Crystal & Case & Method & Remark & ¹⁷O hyperfine coupling (A$_{xx}$ + A$_{yy}$ + A$_{zz}$)/3 [MHz] & ¹⁷O anisotropic hfi parameter (A∥ − a)/2 [MHz] \\
\hline
m-HfO$_2$ & Zr substituting for Hf neighboring N substituting for O (Zr$_{Hf}$–N$_{O}$), charge 0, spin 1/2, on the O site with 3 Hf at a mean 2.08 Å, about C1 symmetry, nucleus: O with 1 Zr at 2.04 Å and 2 Hf at 2.05 to 2.15 Å, 2.79 Å from the atom with the most spin & r2SCAN on HSE06 geometries & this charge is never the stable one; in a test radical the isotropic part was over 25% off the all-electron value & -13.3 & -6.21 \\